Calculated properties

[r²SCAN] CuF5Hg (C2/m, No. 12): net spin moment = 0.23 μ_B/atom
[r²SCAN] CrPt2Al (P4/mmm): net spin moment = 0.00 μ_B/atom